formula & space group & theory & field gradient Vzz (Ir) [×10²¹ V/m²] & field gradient's asymmetry (Ir) \\
\hline
Sr3Ir2O9 & R-3c & DFT (r2SCAN) & 0.83 & 0.00 \\